First-principles data

[TM] LaPt2Al3 (P6/mmm), neutral Pt vacancy, 36-atom cell: electronic density of states near the Fermi level (within about 0.4 eV) = 0.516 states/eV per atom
[r²SCAN] MgLa₂Pt₂Al₃ (Cm), (010) face, 6.5 Å slab: average nearest-neighbor distance ⟨d_NN⟩ = 2.686 angstrom, separation of the film's two opposite outermost atomic planes = 4.504 angstrom, closest atom–atom distance = 2.500 angstrom
[TM] Pt (Fm3̄m): electronic density of states near the Fermi level (within about 0.2 eV) = 1.783 states/eV per atom, average band velocity magnitude at E_F = 4.245 10⁵ m/s
[SG4] MgIn₂ (P6̄2m), (101̄0) face, 19.4 Å slab: electronic density of states near the Fermi level (within about 0.2 eV) = 0.509 states/eV per atom
[MACE-MPA-0 (machine-learned potential)] Ti₅C₃P₂ (R3̄m), B dopant on a C site (site 1 of 2), 1 out of 12: substitution energy E_sub = 0.92 eV
[optB88-vdW] W₃Ag (Immm): theoretical bandgap energy = 0.00 eV
[r²SCAN] Ni₂CuAl (I4̄m2), (100) face, 5.3 Å slab: average nearest-neighbor distance ⟨d_NN⟩ = 2.464 angstrom, separation of the film's two opposite outermost atomic planes = 3.492 angstrom, closest atom–atom distance = 2.444 angstrom
[r²SCAN+D3(BJ)] B₄Te₃SeS₄ (P1) (remark: doubtful: the cell and its end members may not have kept one structure): BSeS–BTeS mixing energy (P1̄ endmembers as reference) = 2.123 meV atom⁻¹
[PBEsol] KAgSiF₆ (P312), Mg dopant on an Ag site, 1 out of 6: M_tot per cell = 1 Bohr magnetons
[MS-PBEl] Cs₂Cd₂SnTe₄ (C2/m), (010) face, 9.3 Å slab (remark: doubtful: it includes the strain energy of another functional's geometry): surface formation energy = 0.17 J/m^2
[r²SCAN+rVV10] CoNi₄ (I4/m), (110) face, 7.8 Å slab: electron work function = 4.47 eV
[HSE06] Sc₂Se₂Te (Immm), (100) face, 5.9 Å slab: theoretical bandgap energy = 0.86 eV
[PBEsol] CdSn₄Te₅ (I4/mmm): average volume per atom = 30.2 Å³ per atom
[PBEsol] HfSi₃O₈ (Immm): hole effective mass (harmonic mean over directions) = 1.528 m_0
[HSE06] Pt₄NiAg (P4/mmm): theoretical bandgap energy = 0.00 eV
[HSE06] LiYMo₃O₈ (P3m1), neutral missing O atom (next to 1 Li), periodic cell with 26 atoms: maximum atomic displacement in the host lattice = 0.459 angstrom
[r²SCAN] Cs2CaZn2SeS3 (Cm): average volume per atom = 27.5 Å³ per atom
[WC] InGaAl₂O₆ (C2/c), (001) face, 10.4 Å slab: electron affinity χ = 5.32 eV
[DD-r²SCANH] HfZrMo4O16 (Pm): theoretical bandgap energy = 5.89 eV
[r²SCAN] Hf₄InTe₈ (R3̄m): electronic density of states near the Fermi level (within about 0.4 eV) = 0.331 states/eV per atom
[HSE06] MgHgZnS₃ (P3m1), Sb dopant on a Hg site (site 2 of 2), 1 out of 6 (remark: doubtful): M_tot per cell = 0.500 Bohr magnetons, maximum atom-resolved spin moment = 0.080 Bohr magnetons
[r²SCAN] Pd2Ag2Al (I4/mmm), (110) surface, 4.1 Å film (remark: doubtful): electronic density of states near the Fermi level (within about 0.2 eV) = 0.379 states/eV per atom
[PBEsol+DMFT] Mn₂AgAl₃ (P4/mmm), (110) face, 7.8 Å slab: maximum dynamically screened moment of a d shell in the paramagnetic state = 3.324 Bohr magnetons, maximum instantaneous local moment of a d shell = 3.502 Bohr magnetons
[HSE12+SOC] Sn5S8Se2 (C2/m), sheet, 1 layer: theoretical minimum direct band gap = 2.060 eV
[r²SCAN] RbAg₂FeV₂O₈ (P3̄), neutral Rb-on-Ag antisite, periodic cell with 42 atoms (remark: not the ground state): M_tot per cell = 15 Bohr magnetons, maximum atom-resolved spin moment = 4.018 Bohr magnetons
[r²SCAN+SOC] AuSnBi₂ (Pmmn), (100) face, 5.9 Å slab: electron work function = 4.23 eV
[PET-MAD-S 1.6 (machine-learned potential)] Zr₁₂Ag₂ZnGa (Fm3̄): Voigt–Reuss–Hill shear modulus = 36.42 GPa, polycrystalline Young's modulus (Hill) = 96.63 GPa, ω_max(Γ) of the simulation cell = 198.2 cm⁻¹, Zr₆AgGa–Zr₆AgZn mixing energy (Pm3̄ endmembers as reference) = 0.701 meV atom⁻¹, ν_H = 0.327, polycrystalline longitudinal sound velocity = 4.457 km s⁻¹
[PET-OMat-S (machine-learned potential)] Mg3Ir2Ag (P4/mmm), (110) surface, 9.0 Å film: surface formation energy = 1.32 J/m^2
[HSE12s] Y₂Rh₂Zn (C2/c), (100) face, 9.5 Å slab: electron work function = 3.22 eV
[PET-OMat-S (machine-learned potential)] FePtCo₂Mn₈ (Pm): average volume per atom = 11.7 Å³ per atom
[HSE06+D3] HfZr₃S₈ (R3̄m): theoretical bandgap energy = 1.74 eV
[PET-OMat-S (machine-learned potential)] CaAg₂Sn₂ (Fmmm): average volume per atom = 25.3 Å³ per atom